Pb7SnS4Se4 in P2/m, #10 | HSE06 | theoretical largest spacing between adjacent energy levels near the Fermi level: 0.373 eV | theoretical ε(lowest unoccupied) − ε(highest occupied): 0.373 eV
HfTeSe4 in C2/m, #12, neutral vacant Se site (VSe) (next to 2 Hf and 1 Te), supercell size: 36 atoms | vdW-DF3-opt1 | theoretical largest spacing between adjacent energy levels near the Fermi level: 0.725 eV | theoretical ε(lowest unoccupied) − ε(highest occupied): 0.725 eV
wurtzite MgSe in P63mc, S substituting for Se, 6.25% S | sX-LDA | theoretical largest spacing between adjacent energy levels near the Fermi level: 3.150 eV | theoretical ε(lowest unoccupied) − ε(highest occupied): 3.150 eV; vs measured: undoped MgSe (zincblende, F-43m): band gap 4.0 eV
VAl4O7 in Cmcm | HISS | theoretical largest spacing between adjacent energy levels near the Fermi level: 3.580 eV | theoretical ε(lowest unoccupied) − ε(highest occupied): 3.580 eV | largest atomic spin magnetic moment: 2.455 μ_B